Simulation summary

monoclinic Mo3IrPt2 (P2/m, No. 10), (100) surface plane, 9.7 Å thick; r2SCAN+D3(BJ); work function 5.09 eV
monoclinic Sc2MnFeCGe2 (Cm, No. 8), (010) surface plane, 3.7 Å thick; BLYP; work function 3.64 eV
Co5Si (P4/mmm), (110) surface, 9.1 Å film; HSE06 (remark: doubtful: the cells may be in different spin or electronic states, so their differences needn't come from the stated change); work function 4.35 eV
triclinic Hf2Zr2C3 (P-1, No. 2), (001) surface plane, 11.2 Å thick; HSE06; work function 3.17 eV
Pt4CuSn (C2/m), (010) surface, 9.4 Å film; PBEsol; work function 5.43 eV
rhombohedral In6Al7 (R-3m, No. 166), (10-11) surface plane, 14.3 Å thick; r²SCAN; work function 4.11 eV
hexagonal americium(III) chloride (AmCl3) (P6_3/m, No. 176), (0001) surface plane, 6.2 Å thick; PBEsol (remark: doubtful); work function 6.06 eV
Ca2Mg5Y (I4/mmm), (100) surface, 13.3 Å film; LDA; work function 3.41 eV